DFT results

Formula  System  Functional  Remark  ⁶⁷Zn quadrupolar coupling constant C_Q [MHz]  Asymmetry parameter η of the electric field gradient tensor
low-density non-crystalline InGaZnO4 (mass density 4.75 g/cm³)  Zn atom (neighbours O at 1.85, 1.90 and 1.94 Å; nearest metal Ga at 2.99 Å; 2.65 Å from the defect) at interstitial H (charge +1; as a hydroxyl; nearest metals Ga at 2.4 Å, Zn at 2.5 Å, Zn at 2.7 Å, Zn at 2.7 Å and Zn at 3.2 Å)  HSE06 on r²SCAN geometries  such values missed their lab check; a learned potential made the glass  51.0  0.52
amorphous In-Ga-Zn oxide (In:Ga:Zn = 1:1:2)  Zn atom (bonded to 4 O; 3.98 Å from the defect) at interstitial H (charge -1; as H on metal; nearest metals Zn at 1.7 Å, Ga at 1.7 Å, Zn at 2.9 Å, Zn at 3.0 Å and In at 3.3 Å)  r2SCAN  such values missed their lab check; a learned potential made the glass; usually not the lowest form at this charge; includes a lasting rearrangement of the glass  33.6  0.18